Computed values

Within PBEsol, O diffusion along the coincidence interface of Cu(111) with C-terminated 3C-SiC(-1-1-1) (13:9 surface unit cells, twist angle 13.9°, in-plane strain in SiC of -1.4% and -1.4%) (remark: the same calculation in r2SCAN missed its lab check; an idealized interface) is found to have a Q ∥ [1̄01] (incl. any defect formation) of 1.63 eV, a Q ∥ [12̄1] (incl. any defect formation) of 1.63 eV, a minimum activation energy over directions, referenced to bulk diffusion of 1.06 eV and an effective boundary activation energy with segregation, Qgb + E_seg, minus the bulk activation energy (lowest-Q direction) of -0.07 eV. C on O's site next to Y on Zr's site in monoclinic ZrO2 (P21/c) (charge +3, at a 3-fold site of O, C1 symmetry, atom: the defect's C, with 2 O and 2 Zr as neighbours) was studied in r2SCAN, where its on-site IFC along the stiffest principal axis (rest of the lattice fixed) equals 51.1 eV/Å², its intermediate principal value of the onsite force-constant tensor Φii (all other atoms clamped) equals 42.3 eV/Å² and its on-site force constant along the softest direction (all other atoms fixed) equals 11.3 eV/Å². Within r2SCAN, a Ga atom (bonded to 5 O; 2.85 Å from the defect) at interstitial H (charge -1; as a hydroxyl; nearest metals Ga at 2.5 Å, In at 2.7 Å, Ga at 2.9 Å, In at 2.9 Å and Ga at 3.1 Å) in a-InGaZnO (In:Ga:Zn = 2:3:1) (remark: such values missed their lab check; a learned potential made the glass; metals trap two of the electrons, and in HSE06 such forms are almost never as stable as charge +1) is found to have a NQCC C_Q for Ga-71 of -26.1 MHz and an electric-field-gradient (EFG) asymmetry η of 0.52. An O atom (of a hydroxyl; neighbours Zn at 2.06 Å (which has 4 O), Ga at 2.07 Å (6 O), In at 2.50 Å (4 O); H at 0.971 Å; 0.97 Å from the defect) at interstitial H (charge -1; as a hydroxyl; nearest metals Ga at 2.4 Å, Zn at 2.5 Å, In at 2.6 Å, Zn at 2.8 Å and Zn at 2.8 Å) in a-InGaZnO (In:Ga:Zn = 1:3:2) was studied in r2SCAN (remark: such values missed their lab check; a learned potential made the glass; metals trap two of the electrons, and in HSE06 such forms are almost never as stable as charge +1), where its ¹⁷O NMR quadrupolar coupling parameter C_Q equals -6.16 MHz and its electric-field-gradient (EFG) asymmetry η equals 0.58. An ordered monolayer of the alkyne C6H10 (R-C≡CH → RCC* + ½ H2, R = butyl) on clean Ag(111) single-crystal surface (3.97 molecules/nm², 2 per cell) was studied in BEEF-vdW on rev-vdW-DF2 geometries (remark: not checked against measurements), where its grafting energy per molecule from the vapour onto the ungrafted surface (favourable when negative) equals 0.07 eV and its work function Φ of the uncoated substrate equals 4.64 eV. An O atom (bonded to 3 In and 1 Zn; 3.85 Å from the defect) at an O vacancy (charge +2; the missing O was bonded to 2 In and 2 Zn; nearest metals Zn at 2.1 Å, In at 2.3 Å, Zn at 2.5 Å, In at 3.0 Å and In at 3.6 Å) in amorphous In-Zn-O with In:Zn = 1:1 was studied in r2SCAN (remark: not checked against measurements; a learned potential made the glass; includes a lasting rearrangement of the glass; without the cell's charged background, about 0.2 eV higher per unit of positive charge; with the core hole its sign may differ), where its initial-state chemical shift of the O 1s binding energy from its mean in the defect-free film equals 0.39 eV and its initial-state oxygen 1s core-electron binding energy minus that of the same atom without the defect equals 0.24 eV. Si₂Cl₆* → SiCl₂SiCl₃* + Cl* on the Si-terminated tetragonal MoSi₂(112) surface with 3.2 N(CH₃)₂/nm² preadsorbed (surface cell area 1.24 nm²) was studied in harmonic transition-state theory on optB88-vdW//rev-vdW-DF2 (remark: the same calculation in rev-vdW-DF2 missed its lab check on clean surfaces' barriers; the barrier may be too low, as DFT didn't follow the whole path; may be too fast, as any rise to the separated fragments isn't counted), where its log10 k_fwd (s⁻¹) at 200 °C equals 4.3, its log10 k_fwd (s⁻¹) at 300 °C equals 5.8, its log10 k_fwd (s⁻¹) at 400 °C equals 6.9 and its log10(sr) at 300 °C, with sr the reactive sticking coefficient without blocking by the layer equals -4.4. Within one-shot HSE06 on r2SCAN+rVV10 orbitals and geometries, a free-standing slab model of the anatase (I41/amd) TiO₂ (101) surface containing 6 cation layers (2×1 cell, bare, 1 Zr_Ti per 39 Å² cell, dopants in the outermost cation layer) (remark: not checked against measurements; one-shot gaps come out too wide in this compound; the k-mesh can miss a band edge) is found to have an electron affinity χ on the dopant side of 4.40 eV, an electron affinity (E_vac − EC), far face of 4.25 eV and a theoretical bandgap (counting any surface states) of 4.13 eV. Within LAK on r2SCAN geometries, an O atom (bonded to 1 Ga and 3 Zn; 2.92 Å from the defect) at interstitial H (charge -1; as a hydroxyl; nearest metals Zn at 2.2 Å, Zn at 2.5 Å, Ga at 2.7 Å, Ga at 2.8 Å and Ga at 3.0 Å) in amorphous Ga-Zn-O with Ga:Zn = 1:1 (remark: such values missed their lab check; a learned potential made the glass; metals trap two of the electrons) is found to have a ¹⁷O NMR quadrupolar coupling parameter C_Q of 2.83 MHz. Within HISS, the P–C complex (P_Ge–C_Ge) in diamond-cubic Ge (overall spin moment 0 μB when the defect charge is +1, 1 μB when it is 0) (remark: a lower electronic state was found; the pair isn't bound at some charges; such values missed their lab check) is found to have a relaxation energy in charge state +1, from the equilibrium geometry of charge state 0 of 0.91 eV. Within DD-r2SCAN, a Si dopant on an Al site in θ-Al₂O₃ (C2/m) (aluminum site having 4 oxygen neighbours, mean distance 1.77 Å, excess of spin-up over spin-down worth 0 μB at charge +1 and 1 μB at charge 0) (remark: one charge is never the lowest (negative U)) is found to have a ΔQ (+1/0) of 2.32 amu^½ Å and a maximum atomic displacement between charge states +1 and 0 of 0.22 angstrom. Within rev-vdW-DF2, the surface reaction SiH₃Cl* → SiH₃* + Cl* on the silicon-terminated (111) face of C54-phase TiSi₂ at an initial CH₃CH(CH₃)O coverage of 4.4 per nm² (surface cell area 1.36 nm²) (remark: this method missed its lab check on clean surfaces' barriers; the surface itself rearranges; the layer rearranges into a lower form than its reference; an adsorbed state may be short-lived; the layer has a lower arrangement that the search missed; the saddle has no imaginary mode on a rigid slab; counts from the reactant's rearranged layer; the top may be too high, as its layer is in a higher form than the reactant's; the search may have missed a lower arrangement of the layer; further bonds break past the saddle) is found to have a forward barrier Ea,fwd, referenced to the adsorbed reactant of 0.84 eV.